First-principles data

Formula  Space group  System  Theory  Result
LiInO  P4/mmm  -  r2SCAN+D3(BJ)  electronic DOS in a window of about ±0.2 eV centered on the Fermi energy 0.129 states/eV per atom
NbZrSr2O6  P4/mmm  initial structure: P4/mmm  PBE  electronic DOS in a window of about ±0.2 eV centered on the Fermi energy 0.224 states/eV per atom
MoTiHf2N4  R3m  (11-20) in-plane biaxial strain of +2.25%, no out-of-plane cell relaxation  PBE  electronic DOS in a window of about ±0.2 eV centered on the Fermi energy 0.483 states/eV per atom; E(ε) − E(0) 20.03 meV atom⁻¹; average in-plane stress (tensile positive) 12.79 GPa
W2Mo  P-3m1  -0.75% biaxial strain in the (0001) plane  PBE  electronic DOS in a window of about ±0.2 eV centered on the Fermi energy 0.492 states/eV per atom; ⟨v_F⟩ 8.008 10⁵ m/s